DFT results

NpWO6 (R-3) was studied in derived from Berry phases for the Born charges (r2SCAN+U), where its largest principal Born effective charge of W equals 11.92 e.